Calculated properties

compound & space group & system & functional & remark & result \\
\hline
reaction Ru(C2H5)Cp(CO)2* → Ru(C2H5)Cp(CO)* + CO* on Ru(10-15) precovered with 8.9 CO per nm² & - & slab cell with a surface area of 1.69 nm² & harmonic transition-state theory on RPBE//rev-vdW-DF2 & any barrier to entering the layer is left out; may be too fast, as any rise to the separated fragments isn't counted & log₁₀ of the reaction probability per gas-surface collision at 300 °C, without blocking by the layer -29.8 \\
(001) SnF4 surface & - & reaction Sn(CF3COO)* + 3 F* → Sn vacancy + SnF3(CF3COO)(g) at a top Sn atom (originally bonded to 6 F), 1.65 nm² slab cell & r2SCAN+rVV10 & not checked against measurements & desorption energy of the etching product 4.41 eV \\
4H-SiC & - & pair made of substitutional P on the Si site and substitutional S on the C site (PSi–SC), ground-state configuration in each charge state & r2SCAN meta-GGA & the pair may not be bound; not checked against measurements & relaxation volume (charge state +2, electron reservoir at the VBM) 9.2 Å^3; trace of the relaxation volume tensor for q = +2, EF at the CBM 9.9 Å^3; linear strain dependence of the formation energy under in-plane biaxial tension on (001), defect charge +2, Fermi level pinned at the valence band edge -329 meV/%; lowest slope of formation energy vs. tensile strain among defect orientations, uniaxial stress along [100], charge +2, Fermi level at the valence band maximum -148 meV/%; maximum strain derivative of the defect formation energy over orientations, uniaxial tension along [100], charge state +2, Fermi level at the VBM -100 meV/% \\
Si & - & pair made of substitutional Pt and substitutional Sn (PtSi–SnSi), ground-state configuration in each charge state & HSE06 hybrid DFT & - & relaxation volume (charge state +1, electron reservoir at the VBM) 10.3 Å^3; trace of the relaxation volume tensor for q = +1, EF at the CBM 7.5 Å^3; minimum dE_f/dε over defect orientations for biaxial tensile strain in the (001) plane, q = +1, EF at the VBM -122 meV/%; maximum dE_f/dε over defect orientations for biaxial tensile strain in the (001) plane, q = +1, EF at the VBM -58 meV/%; lowest slope of formation energy vs. tensile strain among defect orientations, uniaxial stress along [110], charge +1, Fermi level at the valence band maximum -108 meV/%; maximum strain derivative of the defect formation energy over orientations, uniaxial tension along [110], charge state +1, Fermi level at the VBM -6 meV/% \\
reactant adduct in the vapor-phase ligand-exchange step IrH2F4 + AlH3 → IrH3F3 + AlH2F & - & multiplicity: doublet & PBE0-D3(BJ)//ωB97X-D3(BJ) & not checked against measurements; a species has a lower, rearranged form; strong spin-orbit coupling is left out & relative enthalpy at 298 K (vs. separated reactants) -191.4 kJ/mol \\
α-quartz SiO2(0001) with 9.7 geminal silanols per nm² plus 2.8 HCl per nm² & - & one impact of a neutral 50 eV Ar atom, incident along the normal, on a line that passes 1.88 Å from Cl 2.1 Å above the top and 0.48 Å from H 0.6 Å above the top, slab at 0 K & r2SCAN molecular dynamics & the slab is thin for this impact; one trajectory, not a mean & Ar projectile depth at deepest penetration (from the topmost host atom, positive downward) 1.42 angstrom \\
amorphous Ta60Ti15N25 & - & melt-quenched & DFT (PBEsol) & a learned potential made the glass & closest Ti···Ti contact 2.66 angstrom; shortest Ti–N distance 1.88 angstrom; shortest Ti–Ta distance 2.53 angstrom; closest N···N contact 2.60 angstrom; shortest N–Ta distance 1.98 angstrom; closest Ta···Ta contact 2.53 angstrom \\
Ga in place of one Ti atom 3.8 Å below the Si/Ti-terminated Ti5Si3(0001) surface & - & - & rev-vdW-DF2 & run without spin, though it may be magnetic & height of Ga relative to the top atomic plane of the clean surface -3.80 angstrom; off-site relaxation distance of gallium 0.05 angstrom; nearest-neighbor Ga–Ti distance 2.57 angstrom; nearest-neighbor Ga–Si distance 2.63 angstrom; Bader net atomic charge Q(Ga) -0.09 e; maximum displacement of the host atoms 0.05 angstrom \\
amorphous Ga-Zn oxide (Ga:Zn = 1:2) & - & O atom (bonded to 4 Zn; 2.66 Å from the defect) at interstitial H (charge +1; as a hydroxyl; nearest metals Ga at 2.5 Å, Zn at 2.6 Å, Zn at 2.7 Å, Ga at 2.8 Å and Zn at 3.0 Å) & r2SCAN meta-GGA & not checked against measurements; a learned potential made the glass; includes a lasting rearrangement of the glass; without the cell's charged background, about 0.2 eV higher per unit of positive charge; with the core hole its sign may differ & O 1s BE shift (initial state only) vs. mean O BE of the defect-free film 0.06 eV; ΔEB(O 1s, initial state) with respect to the same site in the defect-free cell 0.07 eV \\
O interstitial near the amorphous HfO2/amorphous InGa3Zn2O8 interface & - & within amorphous HfO2, 0.7 Å off interface 1, attached to 2 O in charge state q = +2, to 2 Hf and 2 Zn in charge state q = -2 & HSE06 hybrid DFT & one site in one model & net magnetic moment (spin only) in charge state -1 1 Bohr magnetons; minimum bond length at the O atom (O–Zn bond), charge state -1 1.996 angstrom; net atomic charge on the O atom from IAO population analysis, charge state -1 -0.73 e; largest Hirshfeld-projected spin on any one atom, an O atom, charge state -1 0.68 Bohr magnetons \\
interstitial F at the coincidence interface of Si-terminated CoSi2(111) with bcc Ta(110) & - & most stable interstitial site, one solute atom per 1.22 nm², matched at 5:8 surface cells, rotated by 24.7°, Ta strained by 0.5% and -1.5% & r2SCAN meta-GGA & not checked against measurements; an idealized interface, with no sites tried inside the Ta & segregation energy from its most stable form, which pushes one Co off its site into an interstice, in bulk CoSi2 (negative if bound) -1.15 eV \\
Be-substituted Si3Ge (P-4m2, 2.08% of Si atoms replaced, dopant density 7.5×10²⁰ cm⁻³) & - & ordered alloy host, neutral periodic dopants, site surrounded by 2 Si and 2 Ge, undoped r2SCAN lattice kept, Wyckoff site symmetry mm2 & r2SCAN meta-GGA & the same calculation in HSE06 missed its lab check; another form is close in energy, and other methods may prefer it & change in conductivity effective mass on including SOC (pristine host, rigid-band model, same hole density) 2 % \\
ordered Hf0.5Zr0.5O2 & Pc, No. 7 & pair made of substitutional Y on the Zr site and H at an interstitial site (Y_Zr–H_i), polar orthorhombic phase, Hf and Zr in alternate (001) planes, charge -1, spin 1/2, about C1 symmetry, nucleus: O with 1 H at 1.01 Å, 2 Hf at 2.11 to 2.25 Å and 1 Y at 2.36 Å, 3.32 Å from the atom with the most spin & DD-PBE0 on HSE06 geometries & this charge is never the stable one & ¹⁷O hyperfine coupling (Axx + Ayy + Azz)/3 -83.2 MHz; ¹⁷O anisotropic hfi parameter (A∥ − a)/2 -11.5 MHz; oxygen-17 quadrupole coupling constant (QCC) -6.11 MHz; integrated spin magnetization in the atom's Voronoi volume 0.070 electrons \\
aqueous-phase Si–H scission by NH2O⁻ in the Si(SiH3)2F-H cluster model of Si & - & 1 M etchant, 3 more waters treated explicitly, associative channel & DLPNO-CCSD(T)/CBS//B3LYP-D4 plus ωB97M-V/SMD solvation & this method missed its lab check & Gibbs free energy of the reactant complex relative to the separated reactants at 25 °C 27.0 kJ/mol; free-energy difference at 25 °C (first intermediate, an adduct, minus separated reactants) -19.9 kJ/mol; relative free energy of TS2 at 25 °C (Si-O bond formation, separated reactants taken as zero) 28.2 kJ/mol; free energy of intermediate 2 (an adduct) with respect to the isolated reactants at 25 °C 7.3 kJ/mol; ΔG_TS3 relative to the separated reactants, Si-H cleavage coupled to H transfer, 25 °C 46.1 kJ/mol; ΔG of the product complex vs. separated reactants (25 °C) -109.5 kJ/mol \\
GaN & - & pair made of substitutional Cd on the Ga site and substitutional Zn on the Ga site (CdGa–ZnGa), M_tot = 1 μ_B at q = -1, M_tot = 0 μ_B at q = -2, metastable state at q = -2 & HSE06 hybrid DFT & the pair isn't bound at some charges & (-1/-2) level relative to the valence band maximum 1.26 eV; (-1/-2) level's depth below the conduction band minimum 1.95 eV \\
rhombohedral ZnInGaO4 & R3m, No. 160 & substitutional Sr on the In site (SrIn), ordered approximant, net defect charge -1 e, 1×10²⁶ defects/m³, e-ph scattering omitted & PBEsol (partly with r2SCAN force constants) + T-matrix and Boltzmann transport & the same calculation in r2SCAN missed its lab check on dopants that give free carriers; the defect's scattering is probably a little low; the real, disordered material conducts heat much less well & average phonon-defect scattering rate at 0.5 THz 0.0091 ns⁻¹; average phonon-defect scattering rate at 1 THz 0.12 ns⁻¹; average phonon-defect scattering rate at 1.5 THz 0.62 ns⁻¹; average phonon-defect scattering rate at 2 THz 31 ns⁻¹; average phonon-defect scattering rate at 3 THz 20 ns⁻¹; average phonon-defect scattering rate at 4 THz 14 ns⁻¹ \\
a shorted capacitor of wurtzite AlN (0001) between CoAl(110) electrodes & - & 8 cation planes thick, CsCl-type CoAl strained to fit the film, abrupt single-domain model, polarized from bottom to top, with one N vacancy in the outermost layer at the top interface, one per 42 Å², neutral cell & LDA on r2SCAN+rVV10 geometries & not checked against measurements; an energy is sensitive to spin; includes a slide or shear of the stack & uncorrected E_form per vacancy with μ set by N2 at 0 K 3.55 eV \\
H2_ads → 2 H_ads on Mo(110) (preadsorbed acac, 1.7 nm⁻²) & - & 1.75 nm² cell, acac: acetylacetonate & harmonic transition-state theory on RPBE//rev-vdW-DF2 & the search may have missed a lower arrangement of the layer & base-10 logarithm of the forward reaction rate constant in s⁻¹ at 200 °C 13.0; base-10 logarithm of the forward reaction rate constant in s⁻¹ at 300 °C 13.1; base-10 logarithm of the forward reaction rate constant in s⁻¹ at 400 °C 13.1; log10 of the reverse reaction rate per site in s⁻¹ at unit coverages and 300 °C 2.9; log₁₀ of the reaction probability per gas-surface collision at 300 °C, without blocking by the layer -0.5 \\
rutile SnO2 & - & substitutional Au on the Sn site (AuSn), charge -1, spin 1, about D2h symmetry, nucleus: Sn with 6 O at 2.02 to 2.07 Å, 3.72 Å from the atom with the most spin, mean of 4 alike & r2SCAN on HSE06 geometries & the ground state is unsure & integrated spin magnetization in the atom's Voronoi volume 0.003 electrons \\
substitutional hydrogen on an oxygen site, H_O, in amorphous indium tin zinc oxide (In:Sn:Zn = 3:1:2) & - & - & HSE06 (relaxed in HSE06) & a learned potential made the glass; not checked against measurements; only 6 of 12 sites gave a value; in r2SCAN it would probably ionise first at some sites & spread (1σ) over sites in the smallest single-hop diffusion barrier of H among the cations, charge state +1 0.59 eV \\
interfacial O vacancy in the SiO2/Si(001) model 3 & - & distance to interface 1 = 0.4 Å, in a-SiO2, Si coordination number 2 & HSE06 hybrid DFT & one site in one model; one charge is only metastable; this method missed its lab check & (+1/0) charge transition level above the VBM of amorphous SiO2 0.91 eV; thermodynamic transition level (+1/0), energy below the conduction band minimum of amorphous SiO2 6.57 eV \\
amorphous In-Zn-O with In:Zn = 1:3 & - & Zn atom (with a share of the trapped electrons; neighbours O at 1.88, 1.91 and 1.94 Å; nearest metal Zn at 2.80 Å; 2.42 Å from the defect) at an O vacancy (charge 0; the missing O was bonded to 2 In and 2 Zn; nearest metals Zn at 1.8 Å, In at 2.2 Å, In at 2.2 Å, Zn at 2.4 Å and Zn at 3.1 Å) & r2SCAN meta-GGA & a learned potential made the glass; it may ionize in a larger cell & increase in s-electron count within the atomic sphere relative to the same atom without the defect 0.06 \\
θ-Al2O3 & C2/m & N on O's site next to a vacancy of Al, charge -1, spin 1/2, on the Al site with 4 O at a mean 1.77 Å and the O site with 3 Al at a mean 1.79 Å, about C1 symmetry, nucleus: O with 1 N at 1.35 Å and 1 Al at 1.95 Å, 1.35 Å from the atom with the most spin & PBEsol on HSE06 geometries & this charge is never the stable one & ¹⁷O hyperfine coupling (Axx + Ayy + Azz)/3 -18.0 MHz; ¹⁷O anisotropic hfi parameter (A∥ − a)/2 -53.3 MHz; oxygen-17 quadrupole coupling constant (QCC) -11.5 MHz; integrated spin magnetization in the atom's Voronoi volume 0.317 electrons \\
Ge(111), with one H on each top Ge atom & - & ordered monolayer of the alkyne C20H38 (Ge-H* + R-C≡CH → Ge-CH=CHR*, R = octadecyl), 4.81 molecules per nm², 2 per cell & rev-vdW-DF2 & - & number of gauche torsions along the tails, Ng 0 per cell; mean molecule–substrate bond count 1 per molecule; mean C_ads–Ge_surf bond length 1.96 angstrom \\
O interstitial near the amorphous Al2O3/amorphous In3GaZn2O8 interface & - & a-In3GaZn2O8, 6.2 Å from interface 2, neighbours 1 In + 2 O at q = +2, 2 In + 1 Zn at q = -2 & HSE06 hybrid DFT & one site in one model; shallow levels aren't counted; the defect moves or rebonds away from this site; its depth differs with its charge & q(EF = E_VBM), a-In3GaZn2O8 2 e; equilibrium charge state at EF = EC in a-In3GaZn2O8 -2 e \\
aqueous HF + HCl etch step that breaks the Si-O bond of the SiO2 model cluster Si(OSiH3)2(OH)-OH & - & 3 additional explicit water molecules, 1 M preassociated etchant, associative pathway & ωB97M-V/SMD//B3LYP-D4 & this method missed its lab check & relative electronic energy of the pre-reactive complex (separated reactants set to zero) -46.8 kJ/mol; electronic energy of the first saddle point (Si–F bond making with 3 H transfers) relative to the separated-reactant asymptote -11.2 kJ/mol; electronic energy of the intermediate adduct with respect to the isolated reactants -63.1 kJ/mol; relative electronic energy of TS2 (Si-O scission, separated reactants as zero) -49.5 kJ/mol; Eel(product complex) − Eel(separated reactants) -77.4 kJ/mol \\
reaction Al(CH3)(Cp)* → Al(CH3)* + (Cp)* on Al/Cu-terminated η2-CuAl(001) (axes b < c < a) & - & - & optB88-vdW//rev-vdW-DF2 & the same calculation in rev-vdW-DF2 missed its lab check; the saddle has no imaginary mode on a rigid slab & intrinsic activation energy of the surface step, from the adsorbed reactant 0.08 eV \\
sphalerite (ZnS) & - & substitutional P on the S site (PS), net spin moment: 0 μB for charge +3, 1 μB for charge +2 & r2SCAN meta-GGA & it has rearranged away from the named sites; one charge is never the lowest (negative U); one vibration describes it poorly; one charge would lose its carrier to a band; such values missed their lab check & effective mode energy in charge state +3, one-dimensional +3/+2 configuration coordinate 30 meV; Huang–Rhys factor S for relaxation in charge state +2 from the geometry of charge state +3 100; effective mode energy in charge state +2, one-dimensional +3/+2 configuration coordinate 22 meV; PL band width W(0 K) for electron capture by the +3 state 0.34 eV \\
hydroxylated cubic bixbyite In2O3(111) with 3.4 bridging OH groups per nm² & - & reaction O-H* + O-InCl2* → (O)2InCl* + HCl (later ligand exchange; following O-H* + InCl3 → O-InCl2* + HCl; the grafted In is bonded to one O and one OH of the surface), in-plane supercell area 1.78 nm² & r2SCAN+rVV10 & - & zero-point energy correction to the activation energy -0.13 eV; zero-point energy correction to the reaction energy to the separated products -0.16 eV \\
amorphous InGaZnO_x (In/Ga/Zn molar ratio 2/1/1) & - & O atom (neighbours Ga at 1.85 Å (which has 3 O), Zn at 1.93 Å (5 O), In at 2.07 Å (5 O); 2.33 Å from the defect) at an O vacancy (charge 0; the missing O was bonded to 1 In and 2 Ga; nearest metals Ga at 1.1 Å, Ga at 1.7 Å, In at 2.6 Å, In at 3.0 Å and Zn at 3.3 Å), broadening of 1 eV, energy axis shifted so the ZnO peak matches experiment & r2SCAN with a full core hole & such values missed their lab check; a learned potential made the glass & energy position of peak 5 of 5 in the O K-edge X-ray absorption near-edge structure 545.3 eV \\
amorphous In-Ga-O with In:Ga = 1:5 & - & Ga atom (bonded to 5 O; to 4 O without the defect; 3.27 Å from the defect) at interstitial H (charge -1; as a hydroxyl; nearest metals Ga at 2.6 Å, In at 2.7 Å, Ga at 2.8 Å, Ga at 2.9 Å and Ga at 3.2 Å) & HSE06 on r2SCAN geometries & such values missed their lab check; a learned potential made the glass; metals trap two of the electrons, and in HSE06 such forms are almost never as stable as charge +1; includes a lasting rearrangement of the glass & ⁷¹Ga NMR quadrupolar coupling parameter C_Q -17.5 MHz \\
amorphous InGaZnO_x (In/Ga/Zn molar ratio 1/3/2) & - & O atom (bonded to 2 Ga and 1 Zn; to 1 In, 2 Ga and 1 Zn without the defect; 3.04 Å from the defect) at interstitial H (charge +1; as a hydroxyl; nearest metals Zn at 2.2 Å, Zn at 2.4 Å, In at 2.6 Å, Zn at 2.6 Å and Ga at 2.9 Å) & r2SCAN meta-GGA & such values missed their lab check; a learned potential made the glass & ¹⁷O quadrupole coupling C_Q (eQV_zz/h) 3.83 MHz; EFG asymmetry parameter η 0.41 \\